{"formula": "Y2ScAl2InN6", "sg": "C2/m", "xc": "vdW-DF-C09", "remark": "doubtful: it includes the strain energy of another functional's geometry", "energy of formation [eV per atom]": -1.52}
{"formula": "Y3Lu2AlO9", "sg": "P31m, No. 157", "xc": "MACE-MPA-0 (machine-learned potential)", "energy of formation [eV per atom]": -3.58}
{"formula": "Nb2WVO8", "sg": "P2/m", "xc": "DFT (LDA)", "energy of formation [eV per atom]": -2.68}
{"formula": "SnPtSe4", "sg": "C2/m, No. 12", "xc": "DFT (LDA)", "remark": "doubtful: it includes the strain energy of another functional's geometry", "energy of formation [eV per atom]": -0.36}